Simulation summary

* double perovskite OsCrSr$_2$O$_6$ (R-3, rhombohedral), (01-15) surface: r2SCAN+U (remark: may be polar) surface energy per unit area 1.51 J m-2
* Ta$_5$CN$_4$ (P-6m2, hexagonal), (20-23) surface: r2SCAN surface energy per unit area 3.00 J m-2